First-principles data

crystal; symmetry; system; theory; remark; net spin magnetization summed over all Hf sites [electrons]; net spin magnetization summed over all Mg sites [electrons]; net spin magnetization summed over all O sites [electrons]
o-hafnium(IV) oxide; Pca2₁, No. 29; magnesium incorporated on the hafnium sublattice, -1 charge state, S = 1/2, symmetry close to C1; r2SCAN on HSE06 geometries; "this charge is never the stable one; the electron may be partly the host's own"; -0.03; -0.01; 1.03